Calculated properties

Q: What does HSE06 give for Ta2VO6 (space group P42/mnm) (+2% biaxial strain in the (100) plane) (remark: not the ground state)?
A: The calculated E_gap is 1.3 eV.

Task: estimate the HSEsol result for intermetallic Ba4CoNi3Ga8 (space group Cm, monoclinic).
Answer: calculated E_gap 0.0 eV

Q: What does PBEsol+DMFT give for intermetallic Co5Pt4Ni (space group P3m1, trigonal)?
A: The calculated E_gap is 0.0 eV.

Q: What does PBEsol+SOC give for γ-MoC (space group P-6m2)?
A: The calculated E_gap is 0.0 eV.
Experiment gives MoC (NaCl type, Fm-3m) a band gap of 0 eV (a metal, no gap).

Q: What does optB88-vdW give for niobium molybdenum boride (NbMoB2) (space group Amm2, orthorhombic)?
A: The calculated E_gap is 0.0 eV.

Task: estimate the HSE06 result for HfNb3N2 (space group P4mm).
Answer: calculated E_gap 0.0 eV

Q: What does HSE06 give for AsLiNP (space group I212121, orthorhombic)?
A: The calculated E_gap is 1.3 eV.

Task: estimate the MS2 result for FrCrSe2 (space group R-3m).
Answer: calculated E_gap 1.4 eV

Q: What does r2SCAN give for Be3S5Se2Zn4 (space group R3m, rhombohedral)?
A: The calculated E_gap is 3.3 eV.

Q: What does vdW-DF-C09 give for magnesium tantalum oxide (Mg2TaO3) (space group C2/m, monoclinic) (remark: doubtful: a missing or small moment may come from starting with too little spin, or none)?
A: The calculated E_gap is 0.0 eV.

Task: estimate the PBEsol result for CGe13 (space group Imm2, orthorhombic).
Answer: calculated E_gap 0.0 eV

Q: What does PBEsol give for CaSn2Bi2 (space group R-3m)?
A: The calculated E_gap is 0.0 eV.